[rev-vdW-DF2] solid Fe(C8H12ISi)2 (C8H12ISi has SMILES C[Si](C)(C)[c-]1ccc(I)c1), molecular crystal, space group P21/c, 4 formula units per primitive cell: mean r(Fe–C) = 2.034 Å, shortest intermolecular C···H distance = 2.71 Å, shortest intermolecular I···H distance = 3.05 Å, shortest intermolecular I···C distance = 3.66 Å
[rev-vdW-DF2] solid Fe(C9H14P)(C5H5) (C9H14P has SMILES CC(C)(C)[PH+]=C1C=CC=C1), molecular crystal, space group P212121, 4 formula units per primitive cell: mean r(Fe–C) = 2.037 Å, shortest intermolecular C···H distance = 2.65 Å, minimum intermolecular H–H distance = 2.35 Å, minimum intermolecular C–C distance = 3.57 Å, shortest intermolecular Fe···C distance = 4.32 Å